DFT results

r2SCAN+U run on monoclinic Ca1 Co1 F5 [C2/m, No. 12] finished: mh* normal to the bc plane = 1.9 mₑ, effective hole mass along the crystallographic c axis = 10 mₑ, hole mass along the b-axis = 15 mₑ
DFT-r2SCAN run on RbScO2 [P63/mmc] finished: effective mass of holes in the a–b plane = 3.1 mₑ, effective hole mass along the crystallographic c axis = 3.2 mₑ
DFT-r2SCAN run on tetragonal F1 Sb1 Sr1 Zn1 [P4/nmm, No. 129] finished: effective mass of holes in the a–b plane = 0.26 mₑ
DFT-r2SCAN run on trigonal Al1 F6 Ga1 Mg1 [P312, No. 149] finished: effective mass of holes in the a–b plane = 2.3 mₑ, effective hole mass along the crystallographic c axis = 1.2 mₑ
r2SCAN+rVV10 run on hexagonal Ga1 La3 Mg1 Se7 [P63, No. 173] finished: effective mass of holes in the a–b plane = 1.6 mₑ, effective hole mass along the crystallographic c axis = 0.38 mₑ
DFT-r2SCAN run on monoclinic F4 K2 O2 Ru1 [C2/m, No. 12] finished: hole mass along the b-axis = 4.3 mₑ, effective hole mass along the crystallographic c axis = 47 mₑ
DFT-r2SCAN run on orthorhombic Cd2 F8 Hg1 Sr1 [Pmmm, No. 47] finished: hole mass along the b-axis = 2.0 mₑ, hole mass along the a-axis = 6.8 mₑ, effective hole mass along the crystallographic c axis = 27 mₑ
DFT-r2SCAN run on rhombohedral Ag1 As3 O12 Ti2 [R-3c, No. 167] finished: effective mass of holes in the a–b plane = 12 mₑ, effective hole mass along the crystallographic c axis = 2.9 mₑ
r2SCAN+rVV10 run on trigonal Br6 Sn1 Tl1 Y1 [P-31c, No. 163] finished: effective mass of holes in the a–b plane = 1.1 mₑ, effective hole mass along the crystallographic c axis = 0.99 mₑ
r2SCAN+rVV10 run on triclinic Cl8 H2 Pu1 Rb1 [P-1, No. 2] finished: mh* (20° from a) = 3.1 mₑ, hole mass along an axis tilted 20° from [1−10] = 5.0 mₑ
r2SCAN+U run on monoclinic Co1 F6 Fr2 Li1 [C2/m, No. 12] finished: hole mass along the b-axis = 5.8 mₑ, mh* (9° from a) = 14 mₑ, mh at 9° to the (001) plane normal = 46 mₑ
r2SCAN+U run on monoclinic Ca1 Cr1 F5 [C2/c, No. 15] finished: hole mass along the a-axis = 12 mₑ, hole mass along the b-axis = 18 mₑ
DFT-r2SCAN run on monoclinic Na1 O12 P4 Y1 [P21/c, No. 14] finished: mh* (⊥ ab plane) = 3.8 mₑ, hole mass along the b-axis = 11 mₑ
DFT-r2SCAN run on orthorhombic Ba2 O3 Ru1 [Immm, No. 71] finished: hole mass along the a-axis = 2.1 mₑ, hole mass along the b-axis = 3.1 mₑ, effective hole mass along the crystallographic c axis = 6.2 mₑ
r2SCAN+rVV10 run on C17H13FO2 [P-1] finished: hole mass along the a-axis = 2.0 mₑ, mh at 4° to the (001) plane normal = 22 mₑ
r2SCAN+U run on monoclinic Ca1 F4 Fe1 [C2/c, No. 15] finished: hole effective mass at 2 degrees from the crystallographic c direction = 17 mₑ